DFT results

[HSE06 on r²SCAN geometries] amorphous InGaZnO4 of low density (4.75 g/cm³), O atom (bonded to 1 In and 2 Ga at 1.85 to 2.04 Å), defect-free, quenched sample 3 (remark: such values missed their lab check; a learned potential made the glass): quadrupole coupling C_Q of ¹⁷O = 5.63 MHz